{"formula": "MgHf2Pt4Zn intermetallic", "sg": "R-3m", "xc": "r2SCAN+SOC", "computed band gap [eV]": 0.0}
{"formula": "Ag4CuAl3 intermetallic", "sg": "P2/m", "xc": "r2SCAN", "remark": "doubtful", "shear modulus (Hill average) [GPa]": 36.56, "Poisson's ratio (Hill average)": 0.351, "longitudinal speed of sound in a polycrystal [km/s]": 4.580, "transverse speed of sound in a polycrystal [km/s]": 2.194, "elastic Debye temperature [K]": 293.1}
{"formula": "Pb2Se3 (lead selenide)", "sg": "R-3c", "case": "ε_biax = +1% in the (0001) plane", "xc": "GFN1-xTB (tight binding)", "energy relative to the unstrained cell [meV/atom]": 1.378, "mean in-plane stress, positive in tension [GPa]": 0.677}
{"formula": "zinc ferrite", "sg": "Imma", "xc": "HSE06", "magnetic moment [μB per atom]": 0.0}
{"formula": "MoSeTe", "sg": "Pm", "case": "-1% biaxial strain in the (001) plane", "xc": "MS1", "density of states within about 0.4 eV of the Fermi level [states/eV per atom]": 0.264}
{"formula": "KNdSe2 (potassium neodymium selenide)", "sg": "R-3m", "xc": "LDA", "magnetic moment [μB per atom]": 0.8}
{"formula": "Al2B4N3As3", "sg": "Amm2", "xc": "HSE06+D3(BJ)", "remark": "doubtful: it includes the strain energy of another functional's geometry", "formation energy [eV per atom]": -0.1}
{"formula": "La3FeAl2O9", "sg": "Cmmm", "xc": "PET-OMat-S (machine-learned potential)", "volume [Å³ per atom]": 11}
{"formula": "Mo2S2SeTe", "sg": "P3m1", "case": "ε_biax = -3% in the (0001) plane", "xc": "LDA", "remark": "without LO-TO splitting", "highest zone-center phonon [cm⁻¹]": 450}
{"formula": "Sr2Mn4SnSi3 (strontium manganese tin silicide)", "sg": "Amm2", "xc": "r2SCAN", "magnetic moment [μB per atom]": 0.9}
{"formula": "Hf4PtPd intermetallic", "sg": "P4/mmm", "xc": "MACE-MPA-0 (machine-learned potential)", "volume [Å³ per atom]": 19}
{"formula": "Ni5In2Pb intermetallic", "sg": "I4/mmm", "xc": "r2SCAN", "volume [Å³ per atom]": 14}
{"formula": "Zn3Ga2Se6 (zinc gallium selenide)", "sg": "R3", "xc": "PBEsol", "volume [Å³ per atom]": 23}
{"formula": "In4B2Sb3As3", "sg": "P-4m2", "xc": "PBEsol", "density of states within about 0.4 eV of the Fermi level [states/eV per atom]": 0.173, "shear modulus (Hill average) [GPa]": 24.41, "Young's modulus (Hill average) [GPa]": 64.64, "elastic constant C11 [GPa]": 90.05, "elastic constant C12 [GPa]": 44.94, "elastic constant C13 [GPa]": 48.11}
{"formula": "Hg3ZnS2Se2", "sg": "Cmm2", "xc": "TM", "remark": "doubtful: it includes the strain energy of another functional's geometry", "formation energy [eV per atom]": -0.2}
{"formula": "Co2CuAl intermetallic", "sg": "P4/mmm", "xc": "PET-OMat-S (machine-learned potential)", "remark": "without LO-TO splitting", "highest zone-center phonon [cm⁻¹]": 328}
{"formula": "Cd7Se6Te", "sg": "R3m", "xc": "SCAN+rVV10", "remark": "doubtful: it includes the strain energy of another functional's geometry", "formation energy [eV per atom]": -0.6}
{"formula": "YBO2Se", "sg": "Cmc2_1", "case": "+2.4% uniaxial strain parallel to [010]", "xc": "MACE-MPA-0+D3(BJ) (machine-learned potential)", "volume [Å³ per atom]": 19}
{"formula": "Y4AgAuZn2 intermetallic", "sg": "Pmm2", "xc": "HSE06", "density of states within about 0.2 eV of the Fermi level [states/eV per atom]": 0.479}
{"formula": "MnPd2", "sg": "C2/m", "xc": "AM05", "density of states within about 0.2 eV of the Fermi level [states/eV per atom]": 0.434, "largest spin moment on one atom [μB]": 4.020, "measured": "MnPd2 (orthorhombic, Pnma): ordered moment 4 μB (powder, for Mn, sample with 32 at% Mn, neutron diffraction)"}
{"formula": "Cu2CdSiS2Se2", "sg": "C2", "xc": "mTASK", "hole mass (harmonic mean over directions) [m_e]": 0.659}
{"formula": "RbAuSe (rubidium gold selenide)", "sg": "Cmcm", "case": "ε_biax = +1% in the (001) plane", "xc": "HSE06", "computed band gap [eV]": 2.7}
{"formula": "Nb5Ni2 intermetallic", "sg": "I4/mmm", "case": "at 16 gigapascals", "xc": "HSE06", "volume [Å³ per atom]": 15}
{"formula": "indium tantalate", "sg": "Cmcm", "case": "ε_biax = -2.4% in the (001) plane", "xc": "AM05", "hole mass (harmonic mean over directions) [m_e]": 1.439}